HSE06 gives Co5Si (101) in P4/mmm (7.4 Å film) (remark: doubtful) a work function of 4.3 eV.
LDA gives a sheet of ScBr3 an electron affinity of 4.4 eV.
HISS gives Au substituting for Pt in L12 TiPt3 in Pm-3m (1 in 24) a density of states within about 0.4 eV of the Fermi level of 0.456 states/eV per atom.
LDA predicts that BaMgAg2In in I-4m2 has a density of states within about 0.2 eV of the Fermi level of 0.565 states/eV per atom.
PBEsol gives ZrTa5Mo6 in Immm a density of states within about 0.4 eV of the Fermi level of 0.871 states/eV per atom, a shear modulus (Hill average) of 70.04 GPa, a Young's modulus (Hill average) of 190.8 GPa, a Poisson's ratio (Hill average) of 0.362, a longitudinal speed of sound in a polycrystal of 4.963 km/s and a transverse speed of sound in a polycrystal of 2.308 km/s.
PBEsol predicts that PtCoGe (11-20) in P3m1 (6.1 Å film) has a net moment of 0.5 μB/atom.
LDA predicts that a neutral As-on-Sb antisite in In7As5Sb2 in I-4m2 (28-atom cell, from the pure elements) (remark: doubtful: it includes the strain energy of another functional's geometry) has a defect formation energy of -0.1 eV.
r²SCAN predicts that Ge substituting for Ag in delafossite AgAlO2 in R-3m (25% Ge) has a lattice constant a of 2.857 Å, a lattice constant c of 18.53 Å, a mean distance from the doped site to its 2 nearest neighbours of 2.132 Å and a change in volume per atom of -0.749 %.